When monoclinic Zn2HgMgTeSe3 (Cm) (biaxial ε_∥ = +3%, (001) plane) is calculated with PET-OMat-S (machine-learned potential), the strain energy per atom is 7.690 meV per atom and the average in-plane stress (tensile positive) is 1.442 GPa.
We ran PET-OMAD-S (machine-learned potential) on trigonal Mg2Pb4Se5Te (P-3m1) (biaxial ε_∥ = +2.4%, (11-20) plane) and found that its strain energy per atom is 7.877 meV per atom and its average in-plane stress (tensile positive) is 1.886 GPa.
We ran rev-vdW-DF2 on orthorhombic MoW3Se6Te2 (Pmm2) (+4.5% [010]/[001] shear strain) and found that its strain energy per atom is 2.249 meV per atom and its shearing stress (τ) is 0.665 GPa.
We ran GGA-PBEsol on rhombohedral Hg3MgS4 (R3m) (under biaxial strain of +4.5% in the (11-20) plane, other dimensions fixed) and found that its strain energy per atom is 36.90 meV per atom and its average in-plane stress (tensile positive) is 4.899 GPa.
We ran SevenNet-0 (machine-learned potential) on cubic SiC2N4 (Pn-3m) (biaxial ε_∥ = +1.2%, (111) plane) and found that its strain energy per atom is -2.901 meV per atom and its average in-plane stress (tensile positive) is -3.047 GPa.
When monoclinic GaWP (C2) (biaxial ε_∥ = +1.5%, (001) plane) is calculated with MACE-MPA-0 (machine-learned potential), the strain energy per atom is 4.069 meV per atom and the average in-plane stress (tensile positive) is 3.025 GPa.
We ran PET-OMat-S (machine-learned potential) on CaCu5-type Co5Y (+1.5% [11-20]/[1-100] shear strain) and found that its strain energy per atom is 0.453 meV per atom and its shearing stress (τ) is 0.696 GPa.
When Mg3CdF8 (Cmmm) (+3% biaxial strain in the (100) plane) is calculated with LDA, the strain energy per atom is 14.26 meV per atom and the average in-plane stress (tensile positive) is 6.121 GPa.
When monoclinic SnGe3Se3Te (Pm) (+1.12% [010]/[100] shear strain) is calculated with LDA, the strain energy per atom is 0.396 meV per atom and the shearing stress (τ) is 0.476 GPa.
When HgPb3Se2Te2 (Cmmm) (-2.4% biaxial strain in the (010) plane) is calculated with vdW-DF2 (remark: doubtful), the strain energy per atom is 12.85 meV per atom.
When rhombohedral HgCdS2 (R3m) (biaxial ε_∥ = +0.75%, (10-10) plane) is calculated with mBEEF, the strain energy per atom is 0.505 meV per atom and the average in-plane stress (tensile positive) is 0.608 GPa.
When ZrMoSi (Pnma) (+1% biaxial strain in the (100) plane) is calculated with PET-OMat-S (machine-learned potential), the strain energy per atom is 3.339 meV per atom and the average in-plane stress (tensile positive) is 3.043 GPa.
When trigonal Ga5InP2Sb4 (P3m1) (biaxial ε_∥ = -1.5%, (0001) plane) is calculated with r²SCAN, the strain energy per atom is 5.355 meV per atom and the average in-plane stress (tensile positive) is -2.105 GPa.
When trigonal ZnMgO2 (P3m1) (+3% uniaxial deformation along [11-20], cell otherwise fixed) is calculated with PET-OMAD-S (machine-learned potential), the strain energy per atom is 6.236 meV per atom and the σ (uniaxial, tension positive) is 5.559 GPa.
When orthorhombic Al3GaMn (Imma) (biaxial ε_∥ = +0.75%, (001) plane) is calculated with PET-OMat-S (machine-learned potential), the strain energy per atom is 1.138 meV per atom and the average in-plane stress (tensile positive) is 1.531 GPa.
We ran GGA-PBEsol on tetragonal Au4W (I4/m) (-2% [100] uniaxial strain) and found that its strain energy per atom is 1.467 meV per atom and its σ (uniaxial, tension positive) is -1.372 GPa.